Within r²SCAN, N on O's site near the interface of amorphous HfO2 on amorphous In2O3 (5.5 Å into the amorphous In2O3 from interface 1) (remark: one site in one model; shallow levels aren't counted; includes a wider rearrangement of the stack; a more oxidized form may be more stable) is found to have a stable defect charge from VBM to CBM of amorphous In2O3 of 5 e.